## Sc2BC2, (110) slab, roughly 9 angstroms thick
PBEsol results
work function: 3.37 eV

## η2-AlCu, (100) face, 5.9-Å-thick slab
PBE results
work function: 4.15 eV

## Hf3Zr2TiN6 (C2/m), (100) face, 4.7-Å-thick slab
r²SCAN results
work function: 3.29 eV

## LaFe2Ge2 (I4/mmm), (100) surface, 10.2 Å film
PBEsol results
remark: doubtful
work function: 4.07 eV

## NiFe (P-6m2), (11-20) surface, 4.9 Å film
PBE results
work function: 3.78 eV

## RhB (rhodium monoboride) (P63/mmc), (10-10) face, 8.7-Å-thick slab
r²SCAN results
work function: 4.33 eV

## AuSn, (10-10) slab, roughly 12 Å in thickness, outermost Sn sites occupied by Cd
PBE results
work function: 4.00 eV

## TiPtNiAl3 (Amm2), (010) face, 3.9-Å-thick slab
r²SCAN results
work function: 4.28 eV